DFT results

* Ni₂CuIn (I4/mmm): PBEsol elastic Debye temperature 357.8 K
* Pt₂Co₃Cu₃ (C222): EAM (force field) elastic Debye temperature 299.1 K
* Hf₃ZrCo₂ (Pmc2₁): r2SCAN elastic Debye temperature 252.1 K
* LaYSi₂O₇ (C2): PBEsol elastic Debye temperature 451.2 K
* Cs₄H₂FBr (Pmmm): PET-MAD-S 1.6 (machine-learned potential) elastic Debye temperature 138.7 K
* RuSn₃Pb₅ (Amm2): MACE-MPA-0 (machine-learned potential) elastic Debye temperature 106.2 K
* ZrTi₂N₃ (C2/m): MACE-MPA-0 (machine-learned potential) elastic Debye temperature 688.0 K
* YScPd (Pnma): PBEsol elastic Debye temperature 235.3 K